First-principles data

rMS-RPBEl predicts that a neutral vacancy on the S sublattice (site 1 of 2) in trigonal NbMo₃S₂Se₆ (No. 156) (36-atom simulation cell, with respect to the elemental phases) (remark: doubtful: it includes the strain energy of another functional's geometry) has a formation energy of 2.90 eV.